First-principles data

At the HSE06 with spin–orbit coupling level, Ba2MgAs2 (Cmc21) shows an intrinsic conductivity normalised by the relaxation time τ at 600 K of 5e-06 ×10¹⁸ per Ω m s.